Calculated properties

r²SCAN predicts that a random solid solution of Mg0.875Zn0.125SiN2 in Pna2_1 has a mixing enthalpy of -0.5 meV/atom, a ΔH_mix/[x(1 − x)] of -0.017 eV per shared site, a crystallographic density Dx of 3.36 g/cm³ and a (V − V_Vegard)/V_Vegard of 0.0 %.

r²SCAN predicts that a random solid solution of Ta0.75Mo0.25 in Im-3m has a mixing enthalpy of -77.2 meV/atom, a ΔH_mix/[x(1 − x)] of -0.412 eV per shared site, a crystallographic density Dx of 15.29 g/cm³ and a (V − V_Vegard)/V_Vegard of -0.4 %.

r2SCAN+U predicts that a random alloy of Fe0.75In0.25PO4 in Cmcm has a mixing enthalpy of 4.8 meV/atom, a ΔH_mix/[x(1 − x)] of 0.155 eV per shared site, a total spin moment per atom of 0.00 μB per atom, a crystallographic density Dx of 4.10 g/cm³ and a (V − V_Vegard)/V_Vegard of 0.1 %.

r²SCAN gives a random alloy of Ga0.75Mo0.25N in P63mc a mixing enthalpy of 164.8 meV/atom, a ΔH_mix/[x(1 − x)] of 1.758 eV per shared site, a total spin moment per atom of 0.03 μB per atom, a crystallographic density Dx of 6.31 g/cm³ and a (V − V_Vegard)/V_Vegard of 3.2 %.

r²SCAN predicts that a random solid solution of Ta0.5Nb0.5Ge2 in P6_222 has a mixing enthalpy of -0.9 meV/atom, a ΔH_mix/[x(1 − x)] of -0.011 eV per shared site, a crystallographic density Dx of 9.70 g/cm³ and a (V − V_Vegard)/V_Vegard of 0.0 %.

r²SCAN gives a random solid solution of Gd2Ti0.25Sn1.75O7 in Fd-3m a mixing enthalpy of 2.2 meV/atom, a ΔH_mix/[x(1 − x)] of 0.112 eV per shared site, a total spin moment per atom of 0.00 μB per atom, a crystallographic density Dx of 7.54 g/cm³ and a (V − V_Vegard)/V_Vegard of 0.0 %.

r2SCAN+U predicts that a random solid solution of Ni0.5Mg0.5O in Fm-3m has a mixing enthalpy of -7.2 meV/atom, a ΔH_mix/[x(1 − x)] of -0.058 eV per shared site, a crystallographic density Dx of 5.19 g/cm³ and a (V − V_Vegard)/V_Vegard of -0.1 %.

r²SCAN predicts that a random alloy of W0.5Mo0.5B in I41/amd has a mixing enthalpy of -6.7 meV/atom, a ΔH_mix/[x(1 − x)] of -0.054 eV per shared site, a crystallographic density Dx of 12.13 g/cm³ and a (V − V_Vegard)/V_Vegard of 0.0 %.